Computed values

* Ag3In3Mg (space group R-3, no. 148), (01-12) surface plane: DFT-r2SCAN surface energy 0.77 J/m²
* In2Ir3Zr2 (space group R3m, no. 160), (0001) surface plane: DFT-r2SCAN surface energy 1.45 J/m²
* Pd3AgBi (space group P21/m), (100) surface: DFT-PBEsol surface energy 1.12 J/m²
* CoNb3Se6 (space group P6322, no. 182), (0001) surface plane: DFT-r2SCAN surface energy 0.46 J/m²
* AlFe6Ge (space group P4/mmm, no. 123), (001) surface plane: DFT-r2SCAN surface energy 1.95 J/m²
* Br2ClINb (space group Immm, no. 71), (011) surface plane: r2SCAN+rVV10 surface energy 0.11 J/m²
* In2STe2 (space group Cc, no. 9), (021) surface plane: r2SCAN+rVV10 surface energy 0.49 J/m²
* Ti5CoSb2 (space group I4/mcm), (110) surface: DFT-r2SCAN surface energy 1.21 J/m²
* CuIn2Sm (space group I4/mmm, no. 139), (116) surface plane: DFT-r2SCAN surface energy 1.09 J/m²
* Fe4Co8GaSi3 (space group R-3m), (11-20) surface: DFT-r2SCAN surface energy 2.36 J/m²
* BaGe2Zn2 (space group I4/mmm, no. 139), (112) surface plane: DFT-r2SCAN surface energy 0.68 J/m²
* Mg3CdSe4 (space group Pmn21), (100) surface: DFT-r2SCAN surface energy 0.46 J/m²
* O4PrSrV (space group I4mm, no. 107), (001) surface plane: DFT-r2SCAN surface energy 1.23 J/m²
* O6Sc3Y (space group P21/m, no. 11), (10-1) surface plane: r2SCAN+rVV10 surface energy 1.73 J/m²
* HgMg3O4 (space group Pmn21, no. 31), (010) surface plane: r2SCAN+rVV10 surface energy 1.18 J/m²
* Cl4MnNa (space group P2/c, no. 13), (10-1) surface plane: r2SCAN+rVV10 surface energy 0.23 J/m²